Simulation summary

PET-OMAD-S (machine-learned potential) predicts that WMo2C3 in P-6m2 (at 3 GPa) has a lowest zone-center optical phonon frequency (negative if imaginary) of 157.3 cm^-1.